Computed values

* hafnon (hafnium silicate), Si_Hf-V_O, charge +2, Cs symmetry: r2SCAN meta-GGA mean Si–O distance over 6 neighbors of the defect Si atom in a 96-site cell 1.874 Å, total magnetic moment (spin contribution) 0 μ_B
* rhombohedral LaAlO3 in R-3c, Si on Al's site next to Sr on La's site, charge 0, C1 symmetry: HSE06 at r2SCAN's lattice average Si–O bond length over 6 bonds to the defect Si 1.812 Å
* bixbyite In2O3 in Ia-3, Si on In's site, charge +1, S6 symmetry: HSE06 at r2SCAN's lattice (remark: further local modes may be missing) average Si–O bond length over 6 bonds to the defect Si 1.865 Å